crystal & space group & case & theory & result & experimental value \\
\hline
Co5NiAg2 & Cm, no. 8 & neutral V(Ag) (next to 2 Ag and 11 Co), supercell size: 24 atoms & DFT-HSE06 & DOS within ~0.4 eV of EF 0.284 states/eV per atom; DOS spin polarization near EF -24.18 %; net magnetic moment of the simulation cell (spin only) 32.26 μB; largest atomic spin magnetic moment 2.156 μB & - \\
ScPtPdIn & F-43m, no. 216 & Tl(In), 1/8 substitution & v2-sregTM & DOS within ~0.4 eV of EF 0.491 states/eV per atom & - \\
SrInBi2 & P4/mmm, no. 123 & neutral In(i), supercell size: 32 atoms & DFT-HSE06 & DOS within ~0.4 eV of EF 0.394 states/eV per atom & - \\
VTa2NbC4 & R-3m & - & PET-MAD-S 1.6 (machine-learned potential) & heat of formation -0.69 eV per atom & - \\
LaFe2C2 & Fddd & (010) surface, 8.5 Å film & optB88-vdW & work function φ 3.01 eV & - \\
La2Pt2Ge3 & P21/m, no. 11 & Y(La) (9-fold site), 1/8 substitution & rev-vdW-DF2 & DOS within ~0.4 eV of EF 0.409 states/eV per atom & - \\
2H-ScCuO2 & P63/mmc & La substituting for Sc, 1 in 8 & DFT-r2SCAN & calculated largest Eg near the Fermi energy 2.459 eV; calculated HOMO-LUMO energy gap ΔEHL 2.459 eV & undoped ScCuO2 (phase not stated): optical gap 3.3 eV \\
Al2TeSe & - & two-dimensional crystal & revTPSS & IP 5.36 eV & - \\
MgGa & P-6m2, no. 187 & (11-20) facet, film 6.3 angstroms in thickness & DFT-HSE06 & calculated electronic band gap 0.00 eV & - \\
Mn2Cr3AlS8 & R-3m & neutral Mn-on-Cr antisite, 28-atom cell & DFT-PBEsol & net magnetic moment of the simulation cell (spin only) 0.903 μB; largest atomic spin magnetic moment 3.843 μB & - \\
Ba2RhCu2 & R-3m, no. 166 & Ni(Cu), 1/14 substitution & DFT-r2SCAN & lattice parameter a 4.335 Å; c lattice constant 28.27 Å; average distance from the impurity site to the 10 nearest atoms 2.797 Å; change in average atomic volume -0.460 % & - \\
LaScNi2Ga2 & P-3m1 & neutral Sc vacancy, 24-atom cell, from the pure elements & r²SCAN+rVV10+SOC & E_f 2.98 eV & - \\